{"formula": "Cs2TeCl4Br2", "sg": "I4/mmm", "case": "(101) surface, 12.2 Å film", "xc": "WC", "conduction band minimum below the vacuum level [eV]": 3.45}
{"formula": "Mg2C", "sg": "Fm-3m", "case": "(111) surface, 15.7 Å film", "xc": "DFT-PBEsol", "ionisation energy [eV]": 3.03}
{"formula": "Ag3Sn4", "sg": "P-1", "xc": "DFT-PBEsol", "DOS near EF (about ±0.4 eV) [states/eV per atom]": 0.373}
{"formula": "h-TiAl2", "case": "Al-site As (site 3 of 3), 1 in 24", "xc": "PET-OMat-S (machine-learned potential)", "substitution energy [eV]": 0.22}
{"formula": "2H-TaSe2", "sg": "P63/mmc", "case": "N substituting for Se, 1 in 16", "xc": "DFT (LDA)", "remark": "doubtful: it includes the strain energy of another functional's geometry", "substitution energy [eV]": -0.25}
{"formula": "L12 TiRh3", "case": "Ti-site Pb, 1 in 8", "xc": "HSE12s", "DOS near EF (about ±0.4 eV) [states/eV per atom]": 0.549}
{"formula": "V5FeC2", "sg": "Pmn2_1", "xc": "DFT-r2SCAN", "mean Fe–neighbor distance (2 nearest neighbors) [angstrom]": 2.007}
{"formula": "Zr3FeCu", "sg": "C2/m", "case": "(100) surface, 11.8 Å film", "xc": "r2SCAN+rVV10", "electron work function [eV]": 2.94}